DFT results

Sr2MgAsP [Cmc21, no. 36] / HSE06 with spin–orbit coupling / Seebeck coefficient at zero doping and 900 K with 1/τ(E) ∝ DOS(E) -768 uV/K
AgZnNiF6 [C2/c, no. 15] / HSE06 hybrid DFT / high-frequency dielectric constant 2.89 / refraction index 1.70 / optical birefringence 0.122 / normal-incidence reflectance below the band gap 0.067 / electronic dipole polarizability 10.4 Å³ per formula unit